Computed values

CrIr2Zn in P63/mmc / DFT (r2SCAN) / largest site-resolved magnetic moment: 2.31 Bohr magnetons / magnetization: 0.00 T / magnitude of the spin polarisation of the Fermi-level density of states: 0.0 % / energy of the lowest non-ferromagnetic order relative to the ferromagnetic state: -153 meV per magnetic atom